formula, symmetry, system, functional, calculated band-gap energy [eV]
AsB₄P₃, No. 121, "uniaxial [001] strain of -3%, laterally clamped", HSE06 hybrid DFT, 1.43
CdNRhSr₂, No. 123, -1% [001] uniaxial strain, MN15-L, 0.00
Cl₂GaI₂Y, No. 2, -, r2SCAN meta-GGA, 1.96
BaMg₃O₆Sr₂, No. 5, -, r2SCAN meta-GGA, 3.69